Calculated properties

AlGaN4Sc2 in I-4, #82, ε_[110] = +1.5%, uniaxial
functional: r2SCAN meta-GGA
E_strain: 1.151 meV/atom
stress along the uniaxial loading direction (positive for tension): 1.925 GPa

BiF6V in Fm-3m, #225
functional: TPSS
net magnetization: 0.25 Bohr magnetons per atom